## CdSrBaB$_2$O$_6$ (Cm)
r2SCAN results
wavenumber of the lowest-lying optical phonon at the Brillouin zone centre (negative if imaginary): 89.55 1/cm
average high-frequency dielectric constant: 3.279
isotropically averaged refractive index n(λ → ∞): 1.811

## Ga2AlN2P (Imm2), +1% biaxial strain in the (100) plane
WC results
E$_{strained}$ − E$_{unstrained}$: 2.548 meV atom⁻¹
average in-plane stress (σ$_{xx}$ + σ$_{yy}$)/2 (tensile > 0): 3.031 GPa